Computed values

Crystal, Symmetry, Case, Functional, Remark, Result
Nb₃Ga₂B₄, "Immm, #71", -, r2SCAN, -, G-modulus 136 GPa; modulus of elasticity 336 GPa
CrMoO₆, "P-1, #2", -, r2SCAN+rVV10, -, bulk elastic modulus 47 GPa
SmAgTe₂, "P3m1, #156", -, HSE06, 4f levels left out, calculated direct band gap 2.24 eV; calculated band gap in the presence of spin-orbit coupling 1.34 eV
LiRhSiO4, Pnma, (121) surface, r2SCAN, -, surface formation energy 1.49 J/m²
Hf2ZrO6, P42/nmc, "(102) surface, against: GaN", "band alignment (HSE06, as a correction to r2SCAN)", about 0.5 eV less on a face of like energy, minimum carrier injection barrier from GaN at the lowest-energy surface in HSE06 1.23 eV
GdAlO₃, "Pnma, #62", (101) facet, r2SCAN, -, surface formation energy 0.90 J/m²
K₇LiSi₈, "Pa-3, #205", -, r2SCAN, -, average volume per atom 30.5 Å3/atom
TlAsF₆, "R-3m, #166", -, r2SCAN, -, ρ 5.25 g/cc; energy above the convex hull of competing phases -172 meV/atom; energy of cohesion 3.61 eV per atom
MnFe₄Co₂Al, "Pmma, #51", "(001) facet, slab: large", r2SCAN, -, ΔE_H* (r2SCAN) 0.00 eV; ΔE_N* (r2SCAN) -1.08 eV; r2SCAN-calculated ΔΔE_ads(H − N) 1.08 eV
Mg₂RhCuSb₂, "I-42d, #122", -, r2SCAN+rVV10, -, ρ 6.48 g/cc; energy above the convex hull of competing phases 6 meV/atom; energy of cohesion 3.64 eV per atom; density of states at the Fermi energy 0.39 per eV per atom
Hf₂CI₂, "P2₁/m, #11", (10-1) facet, r2SCAN+rVV10, -, surface formation energy 0.13 J/m²
Sn, "Cmmm, #65", -, r2SCAN+rVV10, -, net magnetic moment μ 0.00 μB/atom